DFT results

When Ga7AlP8 (No. 156) (biaxial ε_∥ = -3%, (0001) plane) is calculated with PBEsol, the hole mass (harmonic mean over directions) is 0.293 m_e, the energy relative to the unstrained cell is 24.52 meV/atom and the mean in-plane stress, positive in tension is -6.650 GPa.
We ran PBE+D3(BJ) on MgZnAsF (No. 156) and found that its hole mass (harmonic mean over directions) is 0.644 m_e.